Calculated properties

Cl4 N1 Re1 (I4), S_N, 1 in every 4 substituted
functional: DFT (LDA)
calculated maximum gap around the Fermi energy: 0.885 eV
calculated energy of the lowest unoccupied state relative to the highest occupied state: 0.000 eV

open-framework Si (Si24), neutral Si_i, 36-atom cell, μi = μi(pure element)
functional: optB86b-vdW
remark: doubtful: it includes the strain energy of another functional's geometry
energy of formation: 2.2 eV

AlBN2 (P-4m2), neutral Al-on-B antisite, 32-atom cell, from the pure elements
functional: DFT (PBE)
energy of formation: -1.1 eV

F1 Li1 (Fm-3m)
functional: GLLB-SC
calculated maximum gap around the Fermi energy: 15.00 eV
calculated energy of the lowest unoccupied state relative to the highest occupied state: 15.00 eV
measured: band gap = 14.2 eV (bulk)